First-principles data

compound; symmetry; system; theory; remark; mass-weighted displacement ΔQ between the charge states (-1/-2) [amu^½ Å]; largest displacement of an atom between the charge states (-1/-2) [Å]
α-quartz SiO2; P3221; Pd on Si's site, net spin 1 μB at charge -1 and 0 μB at charge -2, in a metastable form at charge -1; DD-r²SCAN; a lower state was found; 4.01; 0.38